Simulation summary

| formula | case | functional | remark | result |
|---|---|---|---|---|
| In-Ga-O in the amorphous phase (In:Ga at. ratio 1:2) | 13 O atoms (those within 4 Å of the defect) at interstitial H (charge -1; as H on metal; nearest metals Ga at 1.7 Å, In at 1.9 Å, In at 2.4 Å, Ga at 2.9 Å and Ga at 3.4 Å) | r²SCAN | not checked against measurements; a learned potential made the glass; usually not the lowest form at this charge; without the cell's charged background, about 0.2 eV higher per unit of positive charge | mean initial-state O 1s binding-energy shift (relative to the same atoms without the defect) -0.25 eV |
| clean Pt(111) | ordered monolayer of the phosphonic acid C12H27O3P (R-PO(OH)2 → RPO3* + H2, R = dodecyl), coverage 4.28 molecules nm⁻², 2 per surface cell | rev-vdW-DF2 | this kind of calculation missed its lab check | monolayer thickness (from the uncoated surface's top atom to the molecules', not counting H) 14.4 Å |
| GaAs | complex of oxygen on the arsenic site and sulfur on the arsenic site, charge +1, spin 1/2, about Cs symmetry, nucleus: As with 4 Ga at 2.45 to 2.47 Å, 10.12 Å from the atom with the most spin | r²SCAN on HSE06 geometries | this charge is never the stable one; the isotropic part lacks core polarization; in a test radical the isotropic part was over 25% off the all-electron value | isotropic ⁷⁵As hyperfine coupling a 7.32 MHz; axial ⁷⁵As hyperfine coupling b (A∥ = a + 2b) 1.73 MHz |
| reactant complex for gas-phase abstraction from ScCl₃ by GeH₃ to give ScCl₂ and GeH₃Cl | calculated as a doublet | ωB97X-D3(BJ) | - | Sc-Cl distance (bond that the reaction breaks) 2.29 Å; Sc-Cl Mayer bond order (bond that the reaction breaks) 1.05; Ge-Cl distance (bond that the reaction forms) 3.64 Å; Ge-Cl Mayer bond order (bond that the reaction forms) 0.00 |